DFT results

[r2SCAN] Ti3 V1 (space group Fm-3m, #225): bare plasma frequency ωpl = 3.92 eV, root-mean-square Fermi velocity = 3.34 ×10⁵ m/s, interconnect figure of merit ρλ = 11.5 ×10⁻¹⁶ Ω m², spin polarisation of the current = 3 %
[HSE06] Cl9 Cs2 K1 Mn3 (space group R3m, #160): computed smallest valence-to-conduction band separation at the same k-point = 5.30 eV
[r2SCAN] Ir3 La1 Mg3 Y2 (space group Amm2, #38): compression modulus = 93 GPa
[r2SCAN] Ir2 Mo1 Pt1 (space group Ama2, #40): Ir–Ir nearest-neighbor distance = 2.70 Å, minimum molybdenum–iridium bond distance d_min = 2.71 Å, minimum iridium–platinum bond distance d_min = 2.72 Å
[r2SCAN] O12 P4 Rb1 Yb1 (space group P2_1/c, #14): principal component of the electric field gradient at the rubidium site = -3.02 ×10²¹ V/m², Rb-site field-gradient asymmetry parameter = 0.51, modulus of the rubidium nuclear quadrupole coupling e²Qq/h = 9.75 MHz, highest-frequency Rb NQR line = 5.08 MHz
[r2SCAN] Mn4 Nb5 P4 (space group I4/m, #87): fractional change in magnetic moment per fractional change in volume = 2.73, bulk modulus (K) = 185 GPa
[r2SCAN] Ca1 Mg1 Y2 (space group P4/mmm, #123): principal component of the electric field gradient at the calcium site = -1.48 ×10²¹ V/m², Ca-site field-gradient asymmetry parameter = 0.00, modulus of the calcium nuclear quadrupole coupling e²Qq/h = 1.46 MHz, highest-frequency Ca NQR line = 0.313 MHz, principal component of the electric field gradient at the yttrium site = 0.43 ×10²¹ V/m², Y-site field-gradient asymmetry parameter = 0.00
[r2SCAN] TlRu(SO4)2 (space group C2/m): minimum sulfur–oxygen bond distance d_min = 1.45 Å, minimum ruthenium–oxygen bond distance d_min = 2.03 Å, minimum thallium–oxygen bond distance d_min = 2.98 Å
[r2SCAN+U] Mn1 O7 P2 (space group P6_3/m, #176): energy above the ground-state hull = 9 meV/atom, D_calc = 3.10 g/cc
[r2SCAN] Au4 Ca3 Ge2 (space group C2/m, #12): C44 = 31.7 GPa, C55 = 28.5 GPa, C66 = 29.6 GPa, C15 = -13.7 GPa, C25 = -15.1 GPa, C35 = -16.3 GPa
[r2SCAN] Ca2LaYS4 (space group P2/m): ħω_p (intraband, unscreened) = 4.18 eV, minimum unscreened plasma energy over polarizations = 3.48 eV, energy of the lowest plasmon mode = 2.11 eV, spectral width of the transmission window above the plasmon = 0.00 eV, solar absorptance of an opaque sample = 54 %, visible light transmission (VLT) through a 10 nm film = 84 %
[r2SCAN] rubidium germanide (RbGe) (space group I4_1/acd, #142): conduction-band effective mass = 0.43 m₀
[r2SCAN] O1 Zr3 (space group P6_322, #182): ε′(633 nm) = 4.9, imaginary part of the dielectric constant at a wavelength of 633 nm = 21
[r2SCAN] Cr1 Na1 S4 Ti1 (space group Cm, #8): magnetic moment = 0.0 μ_B/atom
[r2SCAN shifted to the HSE06 gap] K4TlY3O8 (space group R-3m): energy at which direct absorption first reaches 1 per micrometre = 3.41 eV, computed E_onset − Eg = 0.40 eV, energy at which direct absorption first reaches 10 per micrometre = 4.03 eV, α_direct at λ = 589 nm = 0.00 per μm, ideal solar conversion efficiency of a 0.5 micron thick PV cell without phonon-assisted absorption = 1.4 %
[r2SCAN] P1 Si1 Y2 (space group Cmcm, #63): mean atomic volume = 23 Å³ per atom